DFT results

the Zn-Ga-Al compound Zn₃GaAl₄ (R3̄m, No. 166) was studied in PBEsol, where its magnetization M equals 0.0 Bohr magnetons per atom.
Within r²SCAN+rVV10, Tl₄In₄BH₄I₇ (Pm, No. 6) is found to have a magnetization M of 0.0 Bohr magnetons per atom.
Within HSE06, ZrOS (Pnma, No. 62) is found to have a magnetization M of 0.0 Bohr magnetons per atom.
Within PBEsol, Ac2O3 (C2/m) is found to have a magnetization M of 0.0 Bohr magnetons per atom.
Within r²SCAN, calcium indium fluoride (CaInF₃) (R3̄c, No. 167) is found to have a magnetization M of 0.0 Bohr magnetons per atom.
Within r²SCAN, BeCO₃ (P4₁22, No. 91) is found to have a magnetization M of 0.0 Bohr magnetons per atom.
zirconium tin boride (Zr₅Sn₃B) (P6₃/mcm, No. 193) was studied in r²SCAN, where its magnetization M equals 0.0 Bohr magnetons per atom.
MoO₂H (P2₁/m, No. 11) was studied in r²SCAN+U, where its magnetization M equals 0.0 Bohr magnetons per atom.